Compound  Space group  System  Method  Bader charge of the Ca atom in charge state -1 [e]
GaAl7N8  Cm  Ca on Ga's site, an ordered alloy  r2SCAN meta-GGA  1.41
Ga3AlP4  P-43m, #215  Ca substituting for Al, atomically ordered alloy  r2SCAN meta-GGA  1.40